formula & symmetry & method & remark & result \\
\hline
tetragonal Mn2Fe3Si & #141 & r2SCAN, for the best-conducting or the mean polarisation & above a zero of ε1 at 0.24 eV that is too damped to count & lowest plasmon energy (best-conducting or mean polarization) 18.75 eV \\
tetragonal ordered Hg0.5Zn0.5Te & #122 & hybrid DFT (HSE06) & - & computed energy band gap 1.1 eV \\
hexagonal aluminum monosulfide & #194 & r2SCAN+rVV10 & - & magnetic moment 0.0 μB/atom \\
orthorhombic Sr3Cu4Zn4 (103) surface & #71 & DFT (r2SCAN) & - & surface energy 0.8 J/m^2 \\
rhombohedral BaSrNBr & #166 & DFT (r2SCAN) & - & average electron effective mass 0.60 m_e \\
monoclinic Ba2SrZn2P4 & #12 & DFT (r2SCAN) & - & heat of formation -1.0 eV atom⁻¹ \\
monoclinic Sr2Cu2ZrS5 & #12 & DFT (r2SCAN) & - & volume 21 Å³ per atom \\
CaLaMnSbO6 & Pc & DFT (r2SCAN) & - & density ρ 5.86 g/cm³; signed distance to the hull of all other phases (positive above) 40 meV atom⁻¹; cohesive energy of the solid 5.53 eV atom⁻¹ \\
monoclinic Ca4Fe9O17 & #5 & r2SCAN+rVV10 & - & largest site-resolved magnetic moment 3.82 Bohr magnetons; magnetization 0.47 T; abs((N_↑ − N_↓)/(N_↑ + N_↓)) at EF 100 %; ferromagnetic stabilization energy relative to the lowest competing magnetic order -155 meV per magnetic atom \\
monoclinic Y5Sc4GaGe3 & #8 & DFT (r2SCAN) & the magnetic order is undecided & magnetic moment 0.3 μB/atom \\
orthorhombic CaZn2O3 & #36 & DFT (r2SCAN) & - & volume 13 Å³ per atom \\
Y4Sb3Se & Cmmm & DFT (r2SCAN) & - & compression modulus 67 GPa \\